DFT results

When V4CuAuC2 (P-6m2, #187) is calculated with r2SCAN meta-GGA, the total DOS at the Fermi energy calculated with SOC is 0.71 per eV per atom. We ran r2SCAN meta-GGA on Ca2PdPt4Ge3 (P-4m2, #115) and found that its density ρ is 10.6 g/cm^3. When La3Cu2Zn2As4 (P-3m1, #164) is calculated with r2SCAN meta-GGA, the magnitude of CQ(Zn) is 2.22 MHz and the highest-frequency Zn NQR line is 0.665 MHz. We ran r2SCAN meta-GGA on SrNiAsH (P4/nmm, #129) and found that its ε′(633 nm) is 2.7 and its imaginary part of the dielectric constant at a wavelength of 633 nm is 6.6. We ran r2SCAN meta-GGA on Ni14GaSb (P4/mmm, #123) and found that its μ0M is 0.51 T and its degree of spin polarisation at the Fermi energy is -76 %. We ran r2SCAN meta-GGA on PtAuSn2 (P-3m1) and found that its first-neighbor distance r(Pt–Sn) is 2.75 Å and its first-neighbor distance r(Pt–Au) is 2.77 Å. We ran HSE06 hybrid DFT on pyrochlore Ce2Hf2O7 and found that its calculated bandgap energy is 3.80 eV. We ran r²SCAN+rVV10 on KAcCu2Sb2 (P-3m1, #164) and found that its first-neighbor distance r(Cu–Sb) is 2.61 Å, its first-neighbor distance r(Ac–Cu) is 3.36 Å and its first-neighbor distance r(K–Sb) is 3.61 Å. We ran r2SCAN meta-GGA on ThWB4 (Cmmm, #65) and found that its zz component of the Th electric-field-gradient tensor in its principal axis system is -11.1 ×10²¹ V/m², its asymmetry parameter of the electric field gradient at Th is 0.83, its magnitude of CQ(Th) is 837 MHz, its highest-frequency Th NQR line is 227 MHz, its zz component of the W electric-field-gradient tensor in its principal axis system is -6.88 ×10²¹ V/m² and its asymmetry parameter of the electric field gradient at W is 0.74. We ran r²SCAN+rVV10 on Ba8Pd3Au (R-3m, #166) (remark: metallic, and in good metals electrons carry most of the heat) and found that its Pugh's ratio B/G is 2.13, its longitudinal wave speed cL is 2.11 km s⁻¹, its S-wave velocity VS is 1.14 km s⁻¹, its average elastic wave velocity vm is 1.27 km s⁻¹, its characteristic Debye temperature Θ is 106 K and its minimum lattice thermal conductivity is 0.19 W/m-K. We ran r²SCAN+rVV10 on Cs5ClF4 (C2/m) and found that its ΔE(VB1–VB2) is 0.02 eV. When Ni6GeSi (P4/mmm) is calculated with r2SCAN meta-GGA, the interband ε2 at 3 eV is 8.0 and the interband ε2 at 5 eV is 7.5. When Ba2SrGa2As4 (C2/m, #12) is calculated with r²SCAN+rVV10, the elastic stiffness constant C44 is 15.6 GPa, the elastic stiffness constant C55 is 22.0 GPa, the elastic stiffness constant C66 is 29.5 GPa, the elastic stiffness constant C15 is 2.9 GPa, the elastic stiffness constant C25 is -2.0 GPa and the elastic stiffness constant C35 is 8.7 GPa. When La5Y3Se8 (R-3m, #166) is calculated with HSE06 hybrid DFT, the calculated bandgap energy is 0.00 eV. We ran r2SCAN meta-GGA on PdPt4Zn5 (P4/mmm, #123) and found that its hyperbolic window width is 0.00 eV and its mean imaginary part of the interband dielectric function from 800 to 2500 nm is 14. We ran r²SCAN+U+rVV10 on Cs2RbVCl6 (Fm-3m) and found that its average QTAIM atomic volume of Cs is 41.1 Å^3, its average QTAIM atomic volume of Rb is 24.8 Å^3, its average QTAIM atomic volume of V is 9.2 Å^3 and its average QTAIM atomic volume of Cl is 33.5 Å^3.